When Ar segregated at the Σ5 (310)[001] symmetric tilt grain boundary in fcc Cu (Cu substitutional site, 1.5 Å off the boundary plane, 1 solute/0.81 nm²) is calculated with DFT-r2SCAN (remark: this method missed its lab check; the solute relaxes over 1 Å off that site), the energy of the segregated solute minus that of the solute on a substitutional site in bulk Cu is -1.43 eV.